formula; symmetry; system; functional; remark; result; lab value
Mg2 N4 Si1 Ti1; No. 31; +1.5% biaxial strain parallel to (001); r2SCAN meta-GGA; -; "E(ε) − E(0) 4.414 meV/atom; direction-averaged in-plane stress σ_ip (positive for tension) 4.148 GPa"; -
Cl6 Na1 Zr2; No. 162; in the NaTi2Cl6 lattice; GGA-PBEsol; doubtful: it relaxed to a cell whose proportions differ from the given one's by over 8%; electronic DOS in a window of about ±0.2 eV centered on the Fermi energy 0.885 states/eV per atom; -
O6 Ru1 Sr1 Te1; No. 149; -1.5% biaxial strain parallel to (0001); mTASK; -; net magnetic moment μ 0.22 μB/atom; -
Al3 Co1 Hf2; No. 194; -; GGA-PBEsol; -; "elastic stiffness c13 80.24 GPa; elastic stiffness c33 259.6 GPa; elastic stiffness c44 103.2 GPa; largest on-site spin moment 0.530 Bohr magnetons; Poisson's ratio (Voigt–Reuss–Hill average) 0.224; v_L (polycrystal) 5.520 km/s"; -
C6H2Cl2O4; No. 14; P = 3 GPa; HSE06+D3(BJ); -; computed E_gap 1.83 eV; -
Rb2 S4 Sn2 Sr1; No. 12; -; MACE-MPA-0 (machine-learned potential); -; average volume per atom 31.6 Å^3/atom; -
BaVO2H; P4/mmm; on the lattice of SrVO2H; HSE06 hybrid DFT; -; "average distance from each atom to its closest neighbor 2.058 Å; avg. NN distance at the Ba site (12 neighbors) 2.720 Å"; -
La6Bi3PTe2; C2/m; -; AM05; -; electronic DOS in a window of about ±0.4 eV centered on the Fermi energy 0.398 states/eV per atom; -
C1 In1 Mo1 Nb1; No. 164; -; GGA-PBEsol; -; bulk modulus B 177 GPa; -
IrF3; R-3c; -; GGA-PBEsol; -; computed E_gap 1.06 eV; -
NiGe; C2/m; +0.5% biaxial strain in the (001) plane; DFT-LDA; -; electronic DOS in a window of about ±0.2 eV centered on the Fermi energy 0.407 states/eV per atom; -
Ag3 F7 Fe1; No. 65; -; SCAN+rVV10; -; average volume per atom 13.7 Å^3/atom; -
Zr2VCu3; P4/mmm; -; PET-OMat-S (machine-learned potential); -; average volume per atom 15.9 Å^3/atom; -
D019 WCo3; P63/mmc; spins ferromagnetic; TM; -; "electronic DOS in a window of about ±0.2 eV centered on the Fermi energy 0.548 states/eV per atom; electron spin polarization in an energy window around E_F -20.80 %; largest on-site spin moment 0.396 Bohr magnetons"; -
Co8 Fe2 Nb1 W1; No. 115; +2.25% biaxial strain in (100), no Poisson relaxation; r2SCAN meta-GGA; -; "electronic DOS in a window of about ±0.4 eV centered on the Fermi energy 1.073 states/eV per atom; electron spin polarization in an energy window around E_F -49.95 %; largest on-site spin moment 2.997 Bohr magnetons"; -
ordered Sn0.5Ge0.5O; No. 7; -0.5% biaxial strain parallel to (010); rev-vdW-DF2; -; average volume per atom 17.7 Å^3/atom; -
MgAgCd2Te4; Ama2; -; GGA-PBEsol; -; ΔH_f -0.34 eV/atom; -
Al4 Cu1 O8 Zn1; No. 216; P = 8 GPa; PBEsol+SOC; -; "electronic DOS in a window of about ±0.4 eV centered on the Fermi energy 0.245 states/eV per atom; largest on-site spin moment 0.615 Bohr magnetons; largest absolute orbital contribution to an atom's magnetic moment 0.147 Bohr magnetons"; -
Gd3 In3 Si1; No. 44; -; mBEEF; -; "electron spin polarization in an energy window around E_F 5.77 %; largest on-site spin moment 7.119 Bohr magnetons"; -
Si1 Te1; No. 36; -; TASK; -; computed E_gap 1.20 eV; Si1 Te1 (amorphous): optical gap = 1.24 eV (mobility edge to mobility edge transition, pump-probe reflectivity)
Se8 Ta1 W3; No. 187; -; r²SCAN+rVV10; -; computed E_gap 0.00 eV; -
Ag2 Mg1 Se4 Te1; No. 74; ordered Imma structure with 62% unlike-atom pairs; GGA-PBEsol; -; average volume per atom 21.6 Å^3/atom; -
Cd1 Cr1 I1 O6; No. 162; -; r2SCAN meta-GGA; -; average volume per atom 12.6 Å^3/atom; -
Au1 Pd3; No. 65; P = 4.5 GPa; HSE06 hybrid DFT; -; average volume per atom 15.2 Å^3/atom; -